Task: estimate the r2SCAN+rVV10//rev-vdW-DF2 result for the surface reaction SiH₄* → SiH₃* + H* on silicon-terminated CoSi₂(111) precovered with 0.7 iPr-dad/nm² (1.49 nm² cell, iPr-dad: 1,4-diisopropyl-1,4-diazabutadiene) (remark: not checked against measurements).
Answer: reaction energy relative to isolated adsorbed species, without coadsorbate interactions -1.39 eV

Task: estimate the RPBE//rev-vdW-DF2 result for the reaction Rh(C2H4)2(Cp)* → Rh(C2H4)2* + (Cp)* on Rh(100) (remark: this method puts whole depositions too far uphill; an adsorbate's ring lies on the surface, and has nearly left its metal).
Answer: reaction energy relative to isolated adsorbed species, without coadsorbate interactions -1.47 eV

Q: What does optB88-vdW//rev-vdW-DF2 give for the reaction Cu(cyclo[CCH2CH2CHCHCH2CH2CH])* → Cu* + cyclo[CCH2CH2CHCHCH2CH2CH]* on Al/Cu-terminated θ-CuAl2(101) (remark: this method puts whole depositions too far uphill)?
A: The reaction energy relative to isolated adsorbed species, without coadsorbate interactions is -0.13 eV.

Q: What does r2SCAN+rVV10//rev-vdW-DF2 give for the step CH₃NC(CH₂)N* → CH₂CN* + CH₃N* on the (001) surface of η2-CuAl (b < c < a) with Al/Cu termination (remark: not checked against measurements)?
A: The reaction energy relative to isolated adsorbed species, without coadsorbate interactions is 0.77 eV.

Q: What does r2SCAN+rVV10//rev-vdW-DF2 give for the reaction BH3* → BH2* + H* on Ru(10-15) precovered with 11.8 B per nm² (1.35 nm² cell) (remark: not checked against measurements)?
A: The reaction energy relative to isolated adsorbed species, without coadsorbate interactions is -0.18 eV.

Task: estimate the rev-vdW-DF2 result for the reaction HfCp(NH)Cl* → HfCpNCl* + H* on Hf/N-terminated HfN(100) (remark: this method puts whole depositions too far uphill).
Answer: reaction energy relative to isolated adsorbed species, without coadsorbate interactions 0.45 eV

Q: What does r2SCAN+rVV10 give for the ligand transfer O* + NbF5 → O-NbF4* + F*, which hands F to a top In atom (originally bonded to 5 O) on clean In₂O₃(111) surface of the bixbyite phase (periodic surface cell, 1.78 nm² in area) (remark: not checked against measurements; a halogen has also taken the site of a surface O; includes a rearrangement of the surface)?
A: The ΔE from the separated reactants to the product is -2.11 eV.

Task: estimate the HSE06-D3(BJ)//r2SCAN+rVV10 with a CCSD(T) cluster correction result for the etch step (*Si)3SiH + Br(g) → (*Si)3Si• + HBr(g) (Br• taking H) on hydrogen-terminated silicon (111) with one Si-H bond per top-layer atom (simulation box with 1.15 nm² in-plane area) (remark: not checked against measurements; the product is barely a minimum; without the halogen atom's spin-orbit coupling).
Answer: energy change on forming the adsorbed products from the separated reactants -0.50 eV

Task: estimate the RPBE//rev-vdW-DF2 result for the reaction SiH₂I₂* → SiH₂I* + I* on Si-terminated Mo₃Si(110) precovered with 3.7 N(CH₃)₂ per nm² (slab area 1.35 × 10⁻¹⁴ cm² per cell) (remark: not checked against measurements; the layer rearranges into a higher form than its reference, and a lower one may exist; the search may have missed a lower arrangement of the layer).
Answer: reaction energy relative to isolated adsorbed species, without coadsorbate interactions -0.81 eV

Task: estimate the RPBE//rev-vdW-DF2 result for dissociation of adsorbed CH₃C(CH₂)NC(CH₃)NCH(CH₂)CH₂ into CH₂CH(CH₂)NC(CH₃)NC(CH₂)CH₂* and H* on Al-terminated NiAl(100) (remark: not checked against measurements).
Answer: reaction energy relative to isolated adsorbed species, without coadsorbate interactions -0.52 eV

Task: estimate the RPBE//rev-vdW-DF2 result for the SiICH₃* → SiCH₃* + I* elementary reaction on Si-terminated ZrSi₂ ((021) facet, axes c < a < b) (remark: not checked against measurements).
Answer: reaction energy relative to isolated adsorbed species, without coadsorbate interactions -0.84 eV

Q: What does ωB97M-V//r2SCAN+rVV10 give for the etch step (*N)3Si(NH2) + HCl(g) → (*N)2SiCl(NH2) + *NH (HCl breaking the Si-N back bond) on amorphous Si3N4 with 4.3 NH2 and 4.3 NH per nm² (Si site, starting Si-N bonds (Å): 1.73, 1.73, 1.79, 1.79, cell 1.16 nm²) (remark: not checked against measurements; its edge-sharing tetrahedra may be unusually reactive; one patch of a glass that a learned potential made; one site of one small amorphous model; the surface is metastable, as it has a lower form)?
A: The ΔE from the separated reactants to the product is 0.32 eV.

Q: What does optB88-vdW//rev-vdW-DF2 give for SiH₃SiHSiH₃* dissociation into SiH₃SiH* + SiH₃* on ScSi(010) with a mixed Sc/Si termination (c < a < b) (remark: not checked against measurements)?
A: The reaction energy relative to isolated adsorbed species, without coadsorbate interactions is -0.54 eV.

Task: estimate the optB88-vdW//rev-vdW-DF2 result for the reaction CH4* → CH3* + H* on Al/Rh-terminated RhAl(110) precovered with 7.9 CH3 per nm² (1.01 nm² cell) (remark: not checked against measurements).
Answer: reaction energy relative to isolated adsorbed species, without coadsorbate interactions 1.67 eV

Q: What does r2SCAN+rVV10 give for the reaction Te-O + NH3 → Te-NH2 + H-O of one molecule with one Te-O bond in glassy TeO₂ (one typical bond, r = 1.99 Å, θ(Te–O–Te) = 126°, nearest neighbors of attacked Te: 4 O, of leaving O: 2 Te) (remark: this method missed its lab check on reaction energies; a learned potential made the glass; other bonds change too)?
A: The reaction energy ΔE referenced to the isolated molecule and the bare glass, negative if favorable is 0.88 eV.

Task: estimate the ωB97M-V//r2SCAN+rVV10 result for the ligand transfer F* + Zn(CH3)2 → CH3* + ZnF(CH3), which hands CH3 to a top In atom (originally bonded to 6 F) on InF3(01-12) (1.17 nm² cell) (remark: not checked against measurements; the product has a lower form).
Answer: ΔE_rxn (separated reactants → separated products) 0.90 eV and energy to desorb the gaseous product 2.21 eV

Task: estimate the rev-vdW-DF2//r2SCAN+rVV10 result for the ligand transfer F* + In(CH3)3 → CH3* + InF(CH3)2, which hands CH3 to a top Sc atom (originally bonded to 5 F) on ScF₃(100) slab at its fivefold-coordinated site (periodic surface cell, 1.62 nm² in area) (remark: not checked against measurements; the product has a lower form).
Answer: ΔE_rxn (separated reactants → separated products) 1.87 eV

Q: What does RPBE//rev-vdW-DF2 give for the AlH(CH₃)₂Cl + RuCl₃ → Ru(CH₃)Cl₃ + AlH(CH₃)Cl reaction with all species adsorbed on Al/Ru-terminated RuAl(110) (remark: this method puts whole depositions too far uphill)?
A: The reaction energy relative to isolated adsorbed species, without coadsorbate interactions is -1.38 eV.

Q: What does rev-vdW-DF2 on r2SCAN+rVV10 geometries give for the reaction Se-Se + HF → Se-F + H-Se of one molecule with one Se-Se bond in glassy As₂Se₃ (arithmetic mean across 3 typical bonds) (remark: the same calculation in r2SCAN+rVV10 missed its lab check on reaction energies; a learned potential made the glass; many such bonds gave no path; at some sites the attacked bond doesn't fully break)?
A: The reaction energy ΔE referenced to the isolated molecule and the bare glass, negative if favorable is 1.14 eV.

Q: What does rev-vdW-DF2 give for the conversion of adsorbed AlH(CH₃)₂ and adsorbed Ti(CH₃)Cl₃ into adsorbed AlH(CH₃)₂Cl and adsorbed Ti(CH₃)Cl₂ on Al-terminated Al₃Ti(110) (remark: this method puts whole depositions too far uphill)?
A: The reaction energy relative to isolated adsorbed species, without coadsorbate interactions is 0.28 eV.

Q: What does RPBE//rev-vdW-DF2 give for the reaction [CH3][N]1[Si]2[N]([CH3])[C]12[CH3]* → cyclo[C(CH3)(NCH3)N(CH3)Si]* on Co(0001) (remark: not checked against measurements)?
A: The reaction energy relative to isolated adsorbed species, without coadsorbate interactions is 1.65 eV.

Q: What does PBE0-D3(BJ) on r2SCAN+rVV10 geometries give for the reaction Ge-Se + HBr → Ge-Br + H-Se of one molecule with one Ge-Se bond in glassy GeSe₂ (one bond chosen as representative, 2.65 Å long, coordination 3 Se at the attacked Ge and 3 Ge at the leaving Se, angles to the bond at that Se 97° and 105°) (remark: the same calculation in r2SCAN+rVV10 missed its lab check on reaction energies; a learned potential made the glass; the attacked bond doesn't fully break)?
A: The reaction energy ΔE referenced to the isolated molecule and the bare glass, negative if favorable is 0.66 eV.

Task: estimate the r2SCAN+rVV10 result for the reaction Cl* + AlMe2* → AlMe2Cl (ligand's removal by a reducing agent's fragment; following AlMe2Cl → AlMe2* + Cl*; the grafted Al is bonded to three Cu of the surface) on clean copper (111) surface (slab model with a 0.88 nm² lateral cell) (remark: not checked against measurements).
Answer: reaction energy ΔE_r to the isolated products 1.20 eV, ΔE_r to the adsorbed product state, prior to desorption -0.12 eV and desorption energy of the volatile product 1.32 eV

Task: estimate the r2SCAN+rVV10//rev-vdW-DF2 result for the dissociation of adsorbed N₂H₄ into adsorbed NH₂NH and H on F-precovered Ir(211) (12.8 F atoms per nm²) (slab area 1.09 × 10⁻¹⁴ cm² per cell) (remark: not checked against measurements; the layer rearranges into a higher form than its reference, and a lower one may exist).
Answer: reaction energy relative to isolated adsorbed species, without coadsorbate interactions 1.20 eV